DFT results

According to PET-OMAD-S (machine-learned potential), tetragonal Ta₂CrIr intermetallic in P4/mmm, #123 (-3.6% biaxial strain in the (001) plane) has a softest optical mode frequency at q = 0 (negative if unstable) of 104.2 cm-1.

According to hybrid DFT (HSE06), TaSn in P213 has a mean atomic volume of 19.8 A^3/atom.